DFT results

When the P-Ti pair (P_Si–Ti_Si) in 4H-carborundum (4H polytype, charge 0, spin 1/2, on the quasi-cubic site of Si and the quasi-cubic site of Si, about C1 symmetry, nucleus: Ti with 4 C at 2.02 to 2.11 Å, part of the defect and with the most spin) is calculated with HSE06 (remark: transition-metal guests' couplings missed their lab check; much of the isotropic part may be the PAW potential's error; the orbital term is left out, and may be large), the ⁴⁷Ti principal hyperfine coupling constant (smallest in magnitude) is 8.42 MHz, the principal titanium-47 hyperfine parameter of intermediate magnitude is 23.6 MHz, the largest-magnitude principal value of the ⁴⁷Ti hyperfine tensor is 53.2 MHz and the core-polarization contribution to the ⁴⁷Ti isotropic hyperfine coupling is 47.9 MHz.
When MgZnO2 (Pmc21) with H on 3.12% of the O sites (1.3×10²¹ cm⁻³) (ordered alloy, periodic array of neutral dopants, site beside 2 Mg and 2 Zn, at the undoped r2SCAN lattice, site symmetry m, no spin-orbit coupling) is calculated with HSE06 on r²SCAN geometries (remark: not checked against measurements; another form is close in energy, and other methods may prefer it), the n/ND is 1.